Computed values

r2SCAN predicts that MnPt7Ge2Bi2 [I4/mmm, #139] has an electronic density of states near the Fermi level (within about 0.4 eV) of 0.501 states/eV per atom, a spin polarization near the Fermi level of 2.63 % and a highest spin moment of any atom of 4.126 μ_B.

LDA gives TaMn2Al [Fm-3m, #225] an electronic density of states near the Fermi level (within about 0.4 eV) of 0.865 states/eV per atom, a spin polarization near the Fermi level of -55.64 %, a highest spin moment of any atom of 1.037 μ_B, a magnetocrystalline anisotropy per atom (positive favours an easy axis over an easy plane) of 0.000 meV/atom, a MAE density (easy axis if positive) of 0.000 MJ/m³ and a m_L (most magnetic element) of 0.030 μ_B.

rev-vdW-DF2 predicts that a tantalum substitutional on calcium (next to 6 Ge) in CaInGe [P6_3/mmc, #194] (25% Ta doping) has an electronic density of states near the Fermi level (within about 0.4 eV) of 0.534 states/eV per atom.

HSE06 predicts that an antimony substitutional on germanium (next to 2 Ge and 2 Sn) in Sn5Ge5Si2 [Pm, #6] (site fraction 1/10) has an electronic density of states near the Fermi level (within about 0.4 eV) of 0.161 states/eV per atom.

HSE06 gives TiPd4Ni3Ge4 [P-42m, #111] an electronic density of states near the Fermi level (within about 0.4 eV) of 0.376 states/eV per atom, a spin polarization near the Fermi level of -2.84 % and a highest spin moment of any atom of 1.054 μ_B.

r2SCAN predicts that a neutral aluminum vacancy in CaAu8Al4 [C2/m, #12] (supercell of 26 atoms) has an electronic density of states near the Fermi level (within about 0.4 eV) of 0.330 states/eV per atom.

HSE06 gives a neutral interstitial oxygen atom in SrMg6Au4 [P-6m2, #187] (supercell of 33 atoms) an electronic density of states near the Fermi level (within about 0.4 eV) of 0.340 states/eV per atom.

WC gives a neutral interstitial oxygen atom in HfZrAg [P4/nmm, #129] (supercell of 24 atoms) an electronic density of states near the Fermi level (within about 0.4 eV) of 0.800 states/eV per atom.

TASK gives a neutral Os vacancy in HfOsAs [P31m] (27-atom cell) an electronic density of states near the Fermi level (within about 0.4 eV) of 0.338 states/eV per atom.

PBEsol predicts that Ga4AlBN4BiSb [Cm, #8] has an electronic density of states near the Fermi level (within about 0.4 eV) of 0.229 states/eV per atom and a maximum zone-centre vibrational frequency of the computational cell of 911.1 1/cm.

HISS gives La2Ir4AsP3 [P-4m2] an electronic density of states near the Fermi level (within about 0.4 eV) of 0.277 states/eV per atom.

r²SCAN+D3(BJ) predicts that CuSnO3 [Pmma, #51] has an electronic density of states near the Fermi level (within about 0.4 eV) of 0.241 states/eV per atom, a spin polarization near the Fermi level of -93.72 % and a highest spin moment of any atom of 0.672 μ_B.

HSE06 predicts that a neutral interstitial oxygen atom in Fe7Pt3Ni2 [P2/m, #10] (supercell of 24 atoms) has an electronic density of states near the Fermi level (within about 0.4 eV) of 0.343 states/eV per atom, a spin polarization near the Fermi level of -47.68 %, a total spin magnetic moment of the cell of 49.45 μ_B and a highest spin moment of any atom of 3.328 μ_B.

PBEsol predicts that a neutral nickel vacancy in Ir3Ni [P4/mmm, #123] (supercell of 32 atoms) has an electronic density of states near the Fermi level (within about 0.4 eV) of 1.126 states/eV per atom.

PBEsol gives URhGa [P-62m, #189] an electronic density of states near the Fermi level (within about 0.4 eV) of 1.669 states/eV per atom, a spin polarization near the Fermi level of 53.48 % and a highest spin moment of any atom of 1.544 μ_B.

r2SCAN gives Mg24B47C [R32] an electronic density of states near the Fermi level (within about 0.4 eV) of 0.206 states/eV per atom.